loss of one Cl atom from adsorbed BHCl2 to the Ru(0001) surface, leaving BHCl* and Cl* by harmonic transition-state theory on rev-vdW-DF2 (remark: this method missed its lab check on barriers) -> log10 of the rate constant of the forward reaction in s⁻¹ at 200 °C 12.0, log10 of the rate constant of the forward reaction in s⁻¹ at 300 °C 12.2, log10 of the rate constant of the forward reaction in s⁻¹ at 400 °C 12.3, log10 of the site-normalized backward rate constant in s⁻¹ at unit coverages, 300 °C 5.3, log10 of the reaction probability per incident gas molecule at 300 °C 0.0
reaction Mo(N(CH3)2)* + H* → Mo* + HN(CH3)2* on Si-terminated hexagonal MoSi2(10-11) by harmonic transition-state theory on RPBE//rev-vdW-DF2 (remark: the saddle is only one stage's, and another may be higher; DFT didn't follow the whole path) -> log10 of the site-normalized forward rate constant in s⁻¹ at unit coverages, 200 °C -7.0, log10 of the site-normalized forward rate constant in s⁻¹ at unit coverages, 300 °C -3.6, log10 of the site-normalized forward rate constant in s⁻¹ at unit coverages, 400 °C -1.1, log10 of the site-normalized backward rate constant in s⁻¹ at unit coverages, 300 °C 6.3